Computed values

the Ge(GeH3)3-GeH3 + HF reaction in water (Ge-Ge cleavage, Ge cluster model) (3 further explicit waters, etchant at 1 mol/L, direct path with no adduct) was studied in ωB97M-V/SMD//B3LYP-D4 (remark: this method missed its lab check; ωB97M-V's barriers for Ge and SiGe are far above those from measured etch rates), where its gas-phase electronic energy term in the Gibbs free energy barrier ΔG‡ at 25 °C equals 161.9 kJ/mol, its ΔΔG‡_solv (continuum model, 25 °C) equals -32.8 kJ/mol, its vibrational zero-point term in the activation Gibbs energy at T = 25 °C equals -6.1 kJ/mol, its thermal enthalpy correction to ΔG‡ (excluding ZPE) at 25 °C equals 1.3 kJ/mol and its activation entropy term −TΔS‡ at 25 °C equals 50.9 kJ/mol.
the aqueous oxidation of the Si-Si bond of SiF-Si at a corner of a ten-atom cage cut from silicon and capped with H, as on a (111) face (a cluster model of silicon) by HO2⁻ (3 further explicit waters, etchant at 1 mol/L, multistep oxidation) was studied in ωB97M-V/SMD//B3LYP-D4 (remark: this method missed its lab check), where its gas-phase electronic energy term in the Gibbs free energy barrier ΔG‡ at 25 °C equals 108.9 kJ/mol, its ΔΔG‡_solv (continuum model, 25 °C) equals -29.1 kJ/mol, its vibrational zero-point term in the activation Gibbs energy at T = 25 °C equals -11.6 kJ/mol, its thermal enthalpy correction to ΔG‡ (excluding ZPE) at 25 °C equals 2.8 kJ/mol and its activation entropy term −TΔS‡ at 25 °C equals -7.4 kJ/mol.
Within ωB97M-V/SMD//B3LYP-D4, hydrolysis of the Si–Ge bond in the SiGe cluster model SiH(GeH3)(OH)-GeH3 by H2O in aqueous solution (3 further explicit waters, in pure water, direct path with no adduct) (remark: this method missed its lab check; ωB97M-V's barriers for Ge and SiGe are far above those from measured etch rates) is found to have a gas-phase electronic energy term in the Gibbs free energy barrier ΔG‡ at 25 °C of 104.6 kJ/mol, a ΔΔG‡_solv (continuum model, 25 °C) of -69.0 kJ/mol, a vibrational zero-point term in the activation Gibbs energy at T = 25 °C of 2.7 kJ/mol, a thermal enthalpy correction to ΔG‡ (excluding ZPE) at 25 °C of -1.6 kJ/mol and an activation entropy term −TΔS‡ at 25 °C of 46.2 kJ/mol.
Within ωB97M-V/SMD//B3LYP-D4, the aqueous cleavage of the Si-O bond of Si(OSi(OH)3)F2-OSi(OH)3 (a cluster model of SiO2) by water (3 further explicit waters, in pure water, associative path) (remark: this method missed its lab check) is found to have a gas-phase electronic energy term in the Gibbs free energy barrier ΔG‡ at 25 °C of 48.8 kJ/mol, a ΔΔG‡_solv (continuum model, 25 °C) of -66.3 kJ/mol, a vibrational zero-point term in the activation Gibbs energy at T = 25 °C of 3.7 kJ/mol, a thermal enthalpy correction to ΔG‡ (excluding ZPE) at 25 °C of -4.4 kJ/mol and an activation entropy term −TΔS‡ at 25 °C of 56.8 kJ/mol.
Within ωB97M-V/SMD//B3LYP-D4, HF2⁻-mediated Si–O bond scission in the SiO2 model cluster SiF3-OSi(OH)2F in water (3 further explicit waters, etchant at 1 mol/L, associative path) (remark: this method missed its lab check) is found to have a gas-phase electronic energy term in the Gibbs free energy barrier ΔG‡ at 25 °C of 108.4 kJ/mol, a ΔΔG‡_solv (continuum model, 25 °C) of -89.9 kJ/mol, a vibrational zero-point term in the activation Gibbs energy at T = 25 °C of -1.5 kJ/mol, a thermal enthalpy correction to ΔG‡ (excluding ZPE) at 25 °C of -2.3 kJ/mol and an activation entropy term −TΔS‡ at 25 °C of 5.7 kJ/mol.
Within ωB97M-V/SMD//B3LYP-D4, F⁻-assisted hydrolysis of the Si–N bond in the silicon nitride cluster model Si(OH)3-N(SiH3)2 in aqueous solution (3 further explicit waters, etchant at 1 mol/L, direct path with no adduct) (remark: this method missed its lab check; ωB97M-V's Si-N barriers are far below those from measured etch rates) is found to have a gas-phase electronic energy term in the Gibbs free energy barrier ΔG‡ at 25 °C of -43.3 kJ/mol, a ΔΔG‡_solv (continuum model, 25 °C) of 70.8 kJ/mol, a vibrational zero-point term in the activation Gibbs energy at T = 25 °C of 6.8 kJ/mol, a thermal enthalpy correction to ΔG‡ (excluding ZPE) at 25 °C of -5.2 kJ/mol and an activation entropy term −TΔS‡ at 25 °C of 66.6 kJ/mol.
the aqueous cleavage of the Ge-H bond of Ge(SiH3)3-H (a cluster model of SiGe) by HF (3 further explicit waters, etchant at 1 mol/L, direct path with no adduct) was studied in ωB97M-V/SMD//B3LYP-D4 (remark: this method missed its lab check; ωB97M-V's barriers for Ge and SiGe are far above those from measured etch rates), where its gas-phase electronic energy term in the Gibbs free energy barrier ΔG‡ at 25 °C equals 188.7 kJ/mol, its ΔΔG‡_solv (continuum model, 25 °C) equals -76.0 kJ/mol, its vibrational zero-point term in the activation Gibbs energy at T = 25 °C equals -8.3 kJ/mol, its thermal enthalpy correction to ΔG‡ (excluding ZPE) at 25 °C equals 4.8 kJ/mol and its activation entropy term −TΔS‡ at 25 °C equals 40.0 kJ/mol.
Within ωB97M-V/SMD//B3LYP-D4, the aqueous-phase reaction of OH⁻ with SiF3-Si(SiH3)3 (Si cluster model) that breaks the Si-Si bond (3 further explicit waters, etchant at 1 mol/L, associative path) (remark: this method missed its lab check) is found to have a gas-phase electronic energy term in the Gibbs free energy barrier ΔG‡ at 25 °C of 11.1 kJ/mol, a ΔΔG‡_solv (continuum model, 25 °C) of 49.3 kJ/mol, a vibrational zero-point term in the activation Gibbs energy at T = 25 °C of -14.4 kJ/mol, a thermal enthalpy correction to ΔG‡ (excluding ZPE) at 25 °C of -2.1 kJ/mol and an activation entropy term −TΔS‡ at 25 °C of 1.9 kJ/mol.
Within ωB97M-V/SMD//B3LYP-D4, the aqueous cleavage of the Si-Br bond of SiH3-Br by water (helped by HF) (3 further explicit waters, etchant at 1 mol/L, associative path) (remark: this method missed its lab check; rough, as its top isn't a saddle) is found to have a gas-phase electronic energy term in the Gibbs free energy barrier ΔG‡ at 25 °C of -81.9 kJ/mol, a ΔΔG‡_solv (continuum model, 25 °C) of 127.5 kJ/mol, a vibrational zero-point term in the activation Gibbs energy at T = 25 °C of -8.7 kJ/mol, a thermal enthalpy correction to ΔG‡ (excluding ZPE) at 25 °C of -1.3 kJ/mol and an activation entropy term −TΔS‡ at 25 °C of 5.3 kJ/mol.
Within ωB97M-V/SMD//B3LYP-D4, Si-F acid hydrolysis of Si(SiH3)3-F with H3O⁺ (halogen-etched Si cluster model, aqueous) (3 further explicit waters, etchant at 1 mol/L, direct path with no adduct) (remark: this method missed its lab check; a structure keeps a stray imaginary mode; rough, as its top isn't a saddle; probably too high, as the hydronium must stay beside the bond) is found to have a gas-phase electronic energy term in the Gibbs free energy barrier ΔG‡ at 25 °C of 84.7 kJ/mol, a ΔΔG‡_solv (continuum model, 25 °C) of -51.2 kJ/mol, a vibrational zero-point term in the activation Gibbs energy at T = 25 °C of 3.7 kJ/mol, a thermal enthalpy correction to ΔG‡ (excluding ZPE) at 25 °C of -2.1 kJ/mol and an activation entropy term −TΔS‡ at 25 °C of 56.1 kJ/mol.
Within ωB97M-V/SMD//B3LYP-D4, the aqueous cleavage of the Si-N bond of Si(OH)3-NHCH3 (a cluster model of SiCN) by HF with H3O⁺ (3 further explicit waters, etchant at 1 mol/L, its parts already together, associative path) (remark: this method missed its lab check; ωB97M-V's Si-N barriers are far below those from measured etch rates) is found to have a gas-phase electronic energy term in the Gibbs free energy barrier ΔG‡ at 25 °C of 17.1 kJ/mol, a ΔΔG‡_solv (continuum model, 25 °C) of 29.3 kJ/mol, a vibrational zero-point term in the activation Gibbs energy at T = 25 °C of -9.5 kJ/mol, a thermal enthalpy correction to ΔG‡ (excluding ZPE) at 25 °C of 1.4 kJ/mol and an activation entropy term −TΔS‡ at 25 °C of -2.0 kJ/mol.
Within ωB97M-V/SMD//B3LYP-D4, the wet chemical oxidation of the Ge-Si bond in SiGe (cluster model Ge(SiH3)(OH)2-SiH3) by ClO⁻ in water (3 further explicit waters, etchant at 1 mol/L, multistep oxidation) (remark: this method missed its lab check; ωB97M-V's barriers for Ge and SiGe are far above those from measured etch rates) is found to have a gas-phase electronic energy term in the Gibbs free energy barrier ΔG‡ at 25 °C of -120.8 kJ/mol, a ΔΔG‡_solv (continuum model, 25 °C) of 88.3 kJ/mol, a vibrational zero-point term in the activation Gibbs energy at T = 25 °C of 13.3 kJ/mol, a thermal enthalpy correction to ΔG‡ (excluding ZPE) at 25 °C of -4.3 kJ/mol and an activation entropy term −TΔS‡ at 25 °C of 65.3 kJ/mol.
Within ωB97M-V/SMD//B3LYP-D4, hydrolysis of the Si–Ge bond in the SiGe cluster model SiH2(OH)-Ge(GeH3)3 by H2O in aqueous solution (3 further explicit waters, in pure water, direct path with no adduct) (remark: this method missed its lab check; ωB97M-V's barriers for Ge and SiGe are far above those from measured etch rates) is found to have a gas-phase electronic energy term in the Gibbs free energy barrier ΔG‡ at 25 °C of 87.6 kJ/mol, a ΔΔG‡_solv (continuum model, 25 °C) of -60.0 kJ/mol, a vibrational zero-point term in the activation Gibbs energy at T = 25 °C of -3.4 kJ/mol, a thermal enthalpy correction to ΔG‡ (excluding ZPE) at 25 °C of 0.1 kJ/mol and an activation entropy term −TΔS‡ at 25 °C of 41.7 kJ/mol.
the oxidative reaction of CH3C(O)OOH with the Ge–Ge linkage of GeHF2–GeH3 (a molecular model of germanium) in aqueous medium (3 further explicit waters, etchant at 1 mol/L, multistep oxidation) was studied in ωB97M-V/SMD//B3LYP-D4 (remark: this method missed its lab check; ωB97M-V's barriers for Ge and SiGe are far above those from measured etch rates), where its gas-phase electronic energy term in the Gibbs free energy barrier ΔG‡ at 25 °C equals 56.1 kJ/mol, its ΔΔG‡_solv (continuum model, 25 °C) equals -0.1 kJ/mol, its vibrational zero-point term in the activation Gibbs energy at T = 25 °C equals 3.2 kJ/mol, its thermal enthalpy correction to ΔG‡ (excluding ZPE) at 25 °C equals -0.9 kJ/mol and its activation entropy term −TΔS‡ at 25 °C equals 57.3 kJ/mol.
the aqueous cleavage of the Zn-O bond of Zn(OH)(H2O)2-OGa(OH)2(H2O) (a cluster model of an oxide of In, Ga, Zn or Sn, such as IGZO or ITO) by water (3 further explicit waters, in pure water, hydrolysis) was studied in ωB97M-V/SMD//B3LYP-D4 (remark: this method missed its lab check; the metal has fewer neighbors than in many solids, so may react far more easily than its film; the metal may hold too few waters; ωB97M-V's barriers on metals are below measured ones; forms with a further bridge, which can be much lower, were left out), where its gas-phase electronic energy term in the Gibbs free energy barrier ΔG‡ at 25 °C equals 94.0 kJ/mol, its ΔΔG‡_solv (continuum model, 25 °C) equals -70.2 kJ/mol, its vibrational zero-point term in the activation Gibbs energy at T = 25 °C equals 2.5 kJ/mol, its thermal enthalpy correction to ΔG‡ (excluding ZPE) at 25 °C equals -2.2 kJ/mol and its activation entropy term −TΔS‡ at 25 °C equals 5.2 kJ/mol.
Within ωB97M-V/SMD//B3LYP-D4, the cleavage of the In–Sb bond by HBr in water for the In(OH)2(H2O)-SbH2 cluster model of InSb (3 further explicit waters, etchant at 1 mol/L, its parts already together, direct path with no adduct) (remark: this method missed its lab check; a lower path may exist; the metal has fewer neighbors than in many solids, so may react far more easily than its film; the metal may hold too few waters; ωB97M-V's barriers on metals are below measured ones) is found to have a gas-phase electronic energy term in the Gibbs free energy barrier ΔG‡ at 25 °C of 229.2 kJ/mol, a ΔΔG‡_solv (continuum model, 25 °C) of -64.7 kJ/mol, a vibrational zero-point term in the activation Gibbs energy at T = 25 °C of -19.0 kJ/mol, a thermal enthalpy correction to ΔG‡ (excluding ZPE) at 25 °C of -1.1 kJ/mol and an activation entropy term −TΔS‡ at 25 °C of 1.5 kJ/mol.
the reaction of the OH⁻ ion with Si(GeH3)(OH)2-H (a cluster model of SiGe) in water that breaks the Si-H bond (3 further explicit waters, etchant at 1 mol/L, associative path) was studied in ωB97M-V/SMD//B3LYP-D4 (remark: this method missed its lab check), where its gas-phase electronic energy term in the Gibbs free energy barrier ΔG‡ at 25 °C equals 42.4 kJ/mol, its ΔΔG‡_solv (continuum model, 25 °C) equals 6.6 kJ/mol, its vibrational zero-point term in the activation Gibbs energy at T = 25 °C equals -2.4 kJ/mol, its thermal enthalpy correction to ΔG‡ (excluding ZPE) at 25 °C equals -1.9 kJ/mol and its activation entropy term −TΔS‡ at 25 °C equals 2.8 kJ/mol.
bond-breaking attack by aqueous OH⁻, with N(CH3)4⁺ present, on the Si–O bond of the low-k SiOCH model cluster Si(CH3)(OH)2–OSiH3 (3 further explicit waters, etchant at 1 mol/L, its parts already together, associative path) was studied in ωB97M-V/SMD//B3LYP-D4 (remark: this method missed its lab check), where its gas-phase electronic energy term in the Gibbs free energy barrier ΔG‡ at 25 °C equals 53.0 kJ/mol, its ΔΔG‡_solv (continuum model, 25 °C) equals -4.5 kJ/mol, its vibrational zero-point term in the activation Gibbs energy at T = 25 °C equals 4.1 kJ/mol, its thermal enthalpy correction to ΔG‡ (excluding ZPE) at 25 °C equals -6.6 kJ/mol and its activation entropy term −TΔS‡ at 25 °C equals 15.2 kJ/mol.
Within ωB97M-V/SMD//B3LYP-D4, Si-O bond breaking by acid hydrolysis (H3O⁺, aqueous) in the Si(OH)2F-OSi(OH)3 cluster model of SiO2 (3 further explicit waters, etchant at 1 mol/L, associative path) (remark: this method missed its lab check; probably too high, as the hydronium must stay beside the bond) is found to have a gas-phase electronic energy term in the Gibbs free energy barrier ΔG‡ at 25 °C of 15.0 kJ/mol, a ΔΔG‡_solv (continuum model, 25 °C) of -25.7 kJ/mol, a vibrational zero-point term in the activation Gibbs energy at T = 25 °C of 23.3 kJ/mol, a thermal enthalpy correction to ΔG‡ (excluding ZPE) at 25 °C of -10.8 kJ/mol and an activation entropy term −TΔS‡ at 25 °C of 79.0 kJ/mol.
Within ωB97M-V/SMD//B3LYP-D4, Si-N bond breaking by aqueous NH4⁺/HF2⁻ etchant in the Si nitride model cluster SiF3-N(SiH3)2 (3 further explicit waters, etchant at 1 mol/L, its parts already together, associative path) (remark: this method missed its lab check; rough, as its top isn't a saddle; ωB97M-V's Si-N barriers are far below those from measured etch rates) is found to have a gas-phase electronic energy term in the Gibbs free energy barrier ΔG‡ at 25 °C of 1.5 kJ/mol, a ΔΔG‡_solv (continuum model, 25 °C) of -30.8 kJ/mol, a vibrational zero-point term in the activation Gibbs energy at T = 25 °C of 7.3 kJ/mol, a thermal enthalpy correction to ΔG‡ (excluding ZPE) at 25 °C of 4.1 kJ/mol and an activation entropy term −TΔS‡ at 25 °C of 46.5 kJ/mol.
the aqueous cleavage of the Si-N bond of SiF3-N(SiH3)2 (a cluster model of silicon nitride) by HF with acetic acid (3 further explicit waters, etchant at 1 mol/L, its parts already together, associative path) was studied in ωB97M-V/SMD//B3LYP-D4 (remark: this method missed its lab check; ωB97M-V's Si-N barriers are far below those from measured etch rates), where its gas-phase electronic energy term in the Gibbs free energy barrier ΔG‡ at 25 °C equals -20.6 kJ/mol, its ΔΔG‡_solv (continuum model, 25 °C) equals 63.9 kJ/mol, its vibrational zero-point term in the activation Gibbs energy at T = 25 °C equals -3.8 kJ/mol, its thermal enthalpy correction to ΔG‡ (excluding ZPE) at 25 °C equals 3.0 kJ/mol and its activation entropy term −TΔS‡ at 25 °C equals -9.7 kJ/mol.
Within ωB97M-V/SMD//B3LYP-D4, the aqueous-phase reaction of OH⁻ with the hydrogen-terminated Si10 cage that cleaves the Si(OH)2-Si bond at an edge site representing the (100) surface (3 further explicit waters, etchant at 1 mol/L, associative path) (remark: this method missed its lab check) is found to have a gas-phase electronic energy term in the Gibbs free energy barrier ΔG‡ at 25 °C of 31.0 kJ/mol, a ΔΔG‡_solv (continuum model, 25 °C) of 21.5 kJ/mol, a vibrational zero-point term in the activation Gibbs energy at T = 25 °C of 1.2 kJ/mol, a thermal enthalpy correction to ΔG‡ (excluding ZPE) at 25 °C of -5.4 kJ/mol and an activation entropy term −TΔS‡ at 25 °C of 12.8 kJ/mol.
Within ωB97M-V/SMD//B3LYP-D4, OH⁻-induced Ge–F cleavage of the [GeF4-F]⁻ anion in water (3 further explicit waters, etchant at 1 mol/L, associative path) (remark: this method missed its lab check; continuum solvation is poor at so high a charge) is found to have a gas-phase electronic energy term in the Gibbs free energy barrier ΔG‡ at 25 °C of 37.0 kJ/mol, a ΔΔG‡_solv (continuum model, 25 °C) of 28.6 kJ/mol, a vibrational zero-point term in the activation Gibbs energy at T = 25 °C of -3.4 kJ/mol, a thermal enthalpy correction to ΔG‡ (excluding ZPE) at 25 °C of -0.5 kJ/mol and an activation entropy term −TΔS‡ at 25 °C of -0.3 kJ/mol.
Within ωB97M-V/SMD//B3LYP-D4, the aqueous cleavage of the As-O bond of As(OH)2-OAs(OH)2 (a cluster model of the native oxide of a III-V compound of As) by H3PO4 (3 further explicit waters, etchant at 1 mol/L, direct path with no adduct) (remark: this method missed its lab check) is found to have a gas-phase electronic energy term in the Gibbs free energy barrier ΔG‡ at 25 °C of -50.9 kJ/mol, a ΔΔG‡_solv (continuum model, 25 °C) of 58.5 kJ/mol, a vibrational zero-point term in the activation Gibbs energy at T = 25 °C of 1.4 kJ/mol, a thermal enthalpy correction to ΔG‡ (excluding ZPE) at 25 °C of 4.0 kJ/mol and an activation entropy term −TΔS‡ at 25 °C of 46.5 kJ/mol.